Simulation summary

* albite (NaAlSi3O8), (10-1) surface plane: r2SCAN surface energy σ 1.3 J/m^2
* CuGeAsS [#160]: r2SCAN+rVV10 bulk modulus B_0 80 GPa
* SiTeS [#12]: r2SCAN ΔE_f -0.4 eV/atom
* chalcopyrite BeSiP2(110) surface: r2SCAN valence band maximum below the vacuum level 5.8 eV